{"formula": "low-density a-SiO2", "case": "one Cl2 molecule, at the migration bottleneck of one glass model, inside a ring with 10 Si and 10 O members, centred 2.78 Å from the nearest atom before gas insertion, tightest contact 2.86 Å from guest Cl to host O", "xc": "r²SCAN on r²SCAN+rVV10 geometries", "remark": "not checked against measurements; the glass is a bond-switching model", "bottleneck energy of the easiest permeation path through the glass, relative to the permeant in vacuum [eV]": 0.26, "diffusion energy barrier ΔE_diff (top of the easiest pathway through the glass, with the lowest-energy site as zero) [eV]": 0.48}
{"formula": "non-crystalline SiC hydrogenated to 42 at.% H (cell formula Si40C44H60)", "case": "one CH4 molecule, at the limiting aperture of a single model cell, centered 1.1 Å from the closest atom of the undeformed glass, with a nearest contact of 1.73 Å from diffusant H to network H", "xc": "r²SCAN+rVV10", "remark": "not checked against measurements; the glass is a bond-switching model", "bottleneck energy of the easiest permeation path through the glass, relative to the permeant in vacuum [eV]": 2.74, "diffusion energy barrier ΔE_diff (top of the easiest pathway through the glass, with the lowest-energy site as zero) [eV]": 2.35, "zero-point contribution to the permeation barrier [eV]": 0.16}
{"formula": "organosilicate glass (SiCOH) with one methyl group to three Si (modelled as Si30C10O55H30)", "case": "one HF molecule, at one cell's bottleneck, in a ring of 10 Si and 10 O atoms, centred 2.62 Å from the nearest atom of the undisturbed glass, closest contact H to H 2.14 Å", "xc": "r²SCAN on r²SCAN+rVV10 geometries", "remark": "not checked against measurements; the glass is a bond-switching model", "bottleneck energy of the easiest permeation path through the glass, relative to the permeant in vacuum [eV]": -0.12, "diffusion energy barrier ΔE_diff (top of the easiest pathway through the glass, with the lowest-energy site as zero) [eV]": 0.32}
{"formula": "amorphous SiO2 with one OH group per six Si atoms (Si36O75H6 model)", "case": "one Xe atom, at the bottleneck of one cell, in a ring of 9 Si and 9 O atoms, centered 0.57 Å from the nearest atom of the unperturbed glass, shortest contact Xe–H 2.67 Å", "xc": "r²SCAN+rVV10", "remark": "not checked against measurements; the glass is a bond-switching model", "bottleneck energy of the easiest permeation path through the glass, relative to the permeant in vacuum [eV]": 2.97, "diffusion energy barrier ΔE_diff (top of the easiest pathway through the glass, with the lowest-energy site as zero) [eV]": 3.27, "zero-point contribution to the permeation barrier [eV]": 0.02}
{"formula": "low-k organosilicate glass (SiCOH) with a 1:1 CH3:Si ratio (Si22C22O33H66 supercell)", "case": "one He atom", "xc": "PBE0-D3(BJ) on r²SCAN+rVV10 geometries", "remark": "not checked against measurements; the glass is a bond-switching model; in some cells the top is approximate, as no saddle converged", "activation energy for permeation, from the gas phase to the top of the easiest path through the glass (median of 5 cells) [eV]": 0.19, "5-cell median of the bottleneck energy on the easiest diffusion path through the glass, relative to the most stable site [eV]": 0.23}
{"formula": "B- and P-doped silica glass with B:P:Si = 3:2:14 (simulated as Si28B6P4O75)", "case": "one CO molecule, at the bottleneck of one simulation cell, within a ring of 7 Si, 2 B and 9 O, centered 2.34 Å from the nearest atom of the unperturbed glass, shortest contact C···O 2.61 Å", "xc": "r²SCAN on r²SCAN+rVV10 geometries", "remark": "not checked against measurements; the glass is a bond-switching model", "bottleneck energy of the easiest permeation path through the glass, relative to the permeant in vacuum [eV]": 0.68, "diffusion energy barrier ΔE_diff (top of the easiest pathway through the glass, with the lowest-energy site as zero) [eV]": 0.75}
{"formula": "amorphous SiOCN with 11% H (modelled as Si40O40N18C10H14)", "case": "one NO molecule", "xc": "r²SCAN on r²SCAN+rVV10 geometries", "remark": "not checked against measurements; the glass is a bond-switching model; the search can miss sites where the gas takes an electron or reacts; in some cells the top is approximate, as no saddle converged, or the gas only turns or shifts at the saddle", "activation energy for permeation, from the gas phase to the top of the easiest path through the glass (median of 5 cells) [eV]": 0.66, "5-cell median of the bottleneck energy on the easiest diffusion path through the glass, relative to the most stable site [eV]": 0.81}
{"formula": "porous carbon-doped oxide (SiCOH) with a methyl-to-silicon ratio of 2:3 (Si27C18O45H54 supercell)", "case": "one NH3 molecule, at one supercell's bottleneck, with a closest N–H contact of 2.60 Å and its centre 2.65 Å from the nearest atom of the empty host", "xc": "rev-vdW-DF2 on r²SCAN+rVV10 geometries", "remark": "not checked against measurements; the glass is a bond-switching model", "bottleneck energy of the easiest permeation path through the glass, relative to the permeant in vacuum [eV]": -0.21, "diffusion energy barrier ΔE_diff (top of the easiest pathway through the glass, with the lowest-energy site as zero) [eV]": 0.11}
{"formula": "a-Si4O5N2", "case": "one Kr atom, at the bottleneck of one simulation cell, within a ring of 6 Si, 3 N and 3 O, centered 1.98 Å from the nearest atom of the unperturbed glass, shortest contact Kr···O 2.69 Å", "xc": "r²SCAN on r²SCAN+rVV10 geometries", "remark": "not checked against measurements; a learned potential made the glass", "bottleneck energy of the easiest permeation path through the glass, relative to the permeant in vacuum [eV]": 2.86, "diffusion energy barrier ΔE_diff (top of the easiest pathway through the glass, with the lowest-energy site as zero) [eV]": 2.85}
{"formula": "non-crystalline SiBCN with 8 atom % H (represented by Si28B24N54C8H10)", "case": "one triplet O2 molecule, site: bottleneck of one cell, ring atoms: 7 Si, 4 B, 11 N, center to nearest atom of undisturbed glass: 1.86 Å, closest contact: O–H 2.14 Å", "xc": "r²SCAN+rVV10", "remark": "not checked against measurements; the glass is a bond-switching model; the search can miss sites where the gas takes an electron or reacts; for the intact gas, which may also react with the glass", "bottleneck energy of the easiest permeation path through the glass, relative to the permeant in vacuum [eV]": 0.72, "zero-point contribution to the permeation barrier [eV]": 0.05}
{"formula": "amorphous silicon oxycarbide with 9% C and no H (modelled as Si42C10O64)", "case": "one Cl2 molecule, at one cell's bottleneck, in a ring of 12 Si, 2 C and 10 O atoms, centred 2.88 Å from the nearest atom of the undisturbed glass, closest contact Cl to O 2.93 Å", "xc": "rev-vdW-DF2 on r²SCAN+rVV10 geometries", "remark": "not checked against measurements; the glass is a bond-switching model; for the intact gas, which may also react with the glass; the top is approximate, as no saddle converged", "bottleneck energy of the easiest permeation path through the glass, relative to the permeant in vacuum [eV]": -0.09, "diffusion energy barrier ΔE_diff (top of the easiest pathway through the glass, with the lowest-energy site as zero) [eV]": 0.47}
{"formula": "hydrogenated amorphous carbon (a-C:H, 36 at.% H, C96H54 cell)", "case": "one H2 molecule, at the limiting aperture of a single model cell, centered 1.87 Å from the closest atom of the undeformed glass, with a nearest contact of 1.81 Å from diffusant H to network H", "xc": "r²SCAN+rVV10", "remark": "this method missed its lab check on average over such films; the glass is a bond-switching model", "bottleneck energy of the easiest permeation path through the glass, relative to the permeant in vacuum [eV]": 0.34, "diffusion energy barrier ΔE_diff (top of the easiest pathway through the glass, with the lowest-energy site as zero) [eV]": 0.50, "zero-point contribution to the permeation barrier [eV]": 0.11}